{"compound": "gaseous TeO2Br2", "system": "name: dibromodioxotellurium", "method": "binary-encounter-Bethe (BEB) theory on Hartree-Fock orbitals with an ωB97M-V threshold", "remark": "not checked against measurements", "electron-impact TICS at 12 eV [Å²]": 0.0841, "electron-impact TICS at 15 eV [Å²]": 1.18, "electron-impact TICS at 20 eV [Å²]": 4.10, "electron-impact TICS at 30 eV [Å²]": 8.25, "electron-impact TICS at 50 eV [Å²]": 11.8, "electron-impact TICS at 70 eV [Å²]": 12.7}
{"compound": "a-InGaZnO4 obtained at a quenching rate of 270 K ps⁻¹", "system": "Zn atom (neighbours O at 1.94, 2.01 and 2.13 Å; H at 1.66 Å; nearest metal In at 3.02 Å; 1.48 Å from the defect) at an O vacancy holding one H (charge -1; as H on metal; the missing O was bonded to 1 In, 1 Ga and 1 Zn; nearest metals Zn at 1.5 Å, Ga at 2.0 Å, In at 2.8 Å, In at 3.2 Å and Ga at 3.3 Å)", "method": "HSE06 ΔSCF on r2SCAN geometries", "remark": "not checked against measurements; a learned potential made the glass; it may ionize in a larger cell; metals trap two of the electrons, and in HSE06 such forms are almost never as stable as charge +1; without the cell's charged background, about 0.2 eV higher per unit of positive charge", "zinc 2p core-level binding energy minus its mean value in the film without defects [eV]": 0.15}
{"compound": "surface decomposition of SiF3I* to SiF2I* + F* on the Si termination of TiSi2(111) in the C54 phase", "method": "harmonic transition-state theory on optB88-vdW//rev-vdW-DF2", "remark": "the same calculation in rev-vdW-DF2 missed its lab check on barriers; a lower path, on which other bonds change too, may exist; only an estimate, as no saddle converged", "log10(k1/s⁻¹), forward step, T = 200 °C": 3.8, "log10(k1/s⁻¹), forward step, T = 300 °C": 5.2, "log10(k1/s⁻¹), forward step, T = 400 °C": 6.2, "300 °C reverse rate constant per site at unit coverages, log10(k/s⁻¹)": 2.2, "log10 of the reactive sticking probability at 300 °C": -7.7}
{"compound": "polar orthorhombic (Pca21) HfO2", "system": "(111) film at -2% biaxial strain, single domain, axis 1 the long one and 3 along the polarization as counted from fluorite", "method": "r2SCAN+rVV10", "electronic (clamped-ion) part of the piezoelectric coefficient e33 [C/m²]": 0.63, "internal-strain part of the piezoelectric stress constant e33 [C/m²]": -2.38, "clamped-ion elastic stiffness C33 [GPa]": 478}
{"compound": "CO2 adsorbate on a bare m-ZrO2(-111) slab", "system": "not dissociated, surface concentration 0.75E14 cm-2", "method": "ωB97M-V//r2SCAN+rVV10", "binding energy to the surface (negative if bound) [eV]": -1.47}
{"compound": "cyclo[CCCH(O)CHCHCH](ads) → CHCHCHCCCHO(ads) on Mo(110)", "method": "harmonic transition-state theory on rev-vdW-DF2", "remark": "this method missed its lab check on barriers", "log10(k1/s⁻¹), forward step, T = 200 °C": 5.1, "log10(k1/s⁻¹), forward step, T = 300 °C": 6.6, "log10(k1/s⁻¹), forward step, T = 400 °C": 7.6, "log10(k_rev/s⁻¹) at 300 °C": -0.6}
{"compound": "individual Mo adatom on the (2×1) reconstruction of Si(100) with all dimer atoms singly H-terminated", "method": "DFT (PBEsol)", "remark": "the same calculation in r2SCAN+rVV10 missed its lab check on metal adatoms; the adatom is metastable, as it's lower once it enters or rearranges the surface; it lies within the top layers, so is no ordinary adatom", "adatom binding energy relative to the free atom (negative = bound) [eV]": -4.081}
{"compound": "gaseous GaMe2Br", "system": "name: bromodimethylgallium", "method": "binary-encounter-Bethe (BEB) theory on Hartree-Fock orbitals with an ωB97M-V threshold", "remark": "not checked against measurements", "electron-impact TICS at 70 eV [Å²]": 12.8, "electron-impact TICS at 100 eV [Å²]": 12.3, "electron-impact TICS at 200 eV [Å²]": 9.65, "electron-impact TICS at 500 eV [Å²]": 5.73, "electron-impact TICS at 1000 eV [Å²]": 3.53}
{"compound": "amorphous InGaZnO_x (In/Ga/Zn molar ratio 2/1/3)", "system": "In atom (bonded to 4 O and 1 H; to 4 O without the defect; 1.96 Å from the defect) at interstitial H (charge -1; as H on metal; nearest metals Zn at 1.7 Å, In at 2.0 Å, Zn at 3.0 Å, In at 3.0 Å and Zn at 3.5 Å)", "method": "r2SCAN meta-GGA", "remark": "not checked against measurements; a learned potential made the glass; usually not the lowest form at this charge; without the cell's charged background, about 0.2 eV higher per unit of positive charge; with the core hole its sign may differ", "initial-state In 1s binding energy relative to the average for indium in the defect-free film [eV]": 0.23, "In 1s binding energy shift in the initial-state approximation, relative to the same atom without the defect [eV]": -0.17}
{"compound": "Ta", "space_group": "Im-3m", "system": "substitutional V solute on the Ta site at a coherent (112) twin boundary, after a lateral shift from the ideal structure", "method": "PBEsol on r2SCAN geometries", "remark": "not checked against measurements; this method finds another magnetic state", "E_seg at the site nearest the fault plane, negative for binding [eV]": -0.003, "segregation energy at the lowest-energy site near the fault (negative = bound) [eV]": -0.066}
{"compound": "rutile cell of 16 TiO2 formula units with 2 Ti replaced with Al and 1 O atom removed", "system": "lowest arrangement found, (100) film at 0% biaxial strain, space group Fmm2", "method": "DD-PBE0 on r2SCAN+rVV10 geometries", "remark": "not checked against measurements; functionals give different space groups", "calculated VBM–CBM gap [eV]": 3.30}
{"compound": "gas-phase reaction Ru(EtCp)(dmpd) → Ru(dmpd) + EtCp", "system": "dmpd: 2,4-dimethylpentadienyl", "method": "ωB97M-V//PBE0-D3(BJ)", "remark": "not checked against measurements; unsure, as CCSD(T) disagrees", "bond strength as the dissociation enthalpy at T = 298 K [kJ/mol]": 527.8, "Gibbs free energy of reaction at 298 K and 1 bar [kJ/mol]": 458, "Gibbs free energy of reaction at 500 K and 1 bar [kJ/mol]": 409, "Gibbs free energy of reaction at 700 K and 1 bar [kJ/mol]": 360}
{"compound": "CuAl", "space_group": "C2/m", "system": "off-stoichiometric, +0.2 at.% Cu, cell angle beta = 125 deg", "method": "PBEsol + dilute-defect thermodynamics", "remark": "the same calculation in r2SCAN missed its lab check on diffusion in compounds; a lower path may exist", "effective activation energy for diffusion along c via the Al antisite-vacancy pair at 300 °C (formation + migration) [eV]": 2.84, "effective activation energy for diffusion along c via the Cu antisite-vacancy pair at 300 °C (formation + migration) [eV]": 2.31}
{"compound": "amorphous Al2O3 film surface with an areal OH density of 7.2/nm²", "system": "Mo(CO)6 adsorbed on a full inhibitor layer of HCOOH (bound by HCOOH + OH* → CHO2* + H2O; 4.5 per nm²), less one molecule per cell,, 1.11 nm² periodic slab model", "method": "ωB97M-V//r2SCAN+rVV10", "remark": "not checked against measurements; one patch of a glass that a learned potential made; the slab has a lower form", "molecular ΔE_ads (negative for binding) [eV]": -0.75}
{"compound": "B2 RuAl", "system": "Pd(Ru)", "method": "RPBE", "remark": "not checked against measurements", "relaxation volume [Å3]": 1.2, "biaxial strain coefficient of the formation energy, (001) plane, tensile strain positive [meV/%]": -16, "formation energy change per unit tensile strain under [100] uniaxial stress [meV/%]": -5}
{"compound": "SiHCl2* → SiCl2* + H* on the Si-terminated Mo3Si(110) surface", "method": "RPBE//rev-vdW-DF2", "ETS − EIS, with the adsorbed reactant as initial state [eV]": 0.54}